compound; functional; remark; result
adsorbed gold atom on freestanding single-layer MoS₂ (2H phase) under a biaxial tensile strain of 4%; DFT-HSE06; not checked against measurements; neutral defect formation energy referenced to fcc Au 2.44 eV
same-plane nearest-neighbor sulfur vacancy pair in an isolated 2H-WS₂ monolayer; r2SCAN+rVV10; not checked against measurements; "q = 0 formation energy w.r.t. α-S 6.18 eV; E_form of the neutral defect, W-rich 3.63 eV; E_form of the neutral defect, S-rich 6.18 eV"
Bi on Se's site in free-standing monolayer 2H-MoSe2; r2SCAN+rVV10; "a lower bound, as the guest's own compounds aren't counted; not checked against measurements"; "formation energy of the neutral defect (Mo-rich, Bi from solid Bi) 1.28 eV; formation energy of the neutral defect (Se-rich, Bi from solid Bi) 2.30 eV"
free-standing 2H-WSe₂ monolayer containing Mn_W beside V_Se; DFT-HSE06; "a hybrid suits the metal reservoir poorly; not checked against measurements"; formation energy when neutral (from α-Mn, bcc W and solid Se) 3.89 eV
free-standing hexagonal BN monolayer with one N atom replaced by Y; r2SCAN+rVV10; "the same atoms are lower as another defect; not checked against measurements"; formation energy when neutral (from hcp Y and N2 gas) 9.81 eV
substitutional defect Ge_Mo in an unsupported 2H-MoTe₂ sheet one monolayer thick; r2SCAN+rVV10; not checked against measurements; formation energy when neutral (from diamond-structure Ge and bcc Mo) 3.19 eV
Ti on S's site in free-standing monolayer 1T-SnS2; rev-vdW-DF2; "the same atoms are lower as another defect; not checked against measurements"; formation energy when neutral (from hcp Ti and α-S) 1.36 eV